Calculated properties

Task: estimate the r²SCAN result for Cl substituting for Co at the Σ9 (221)[1-10] symmetric tilt grain boundary in fluorite CoSi2 (one solute per 1.27 nm² of GB, occupying the Co site that is most compressed) (remark: not checked against measurements).
Answer: segregation energy from substitutional solution in the CoSi₂ bulk (negative when the solute is bound) 0.46 eV